## ErZr₂V₃Si₆ (Immm)
PBE results
enthalpy of formation: -0.62 eV per atom

## GeSiCSn (R3m)
MACE-MPA-0 (machine-learned potential) results
remark: doubtful: it includes the strain energy of another functional's geometry
enthalpy of formation: 0.24 eV per atom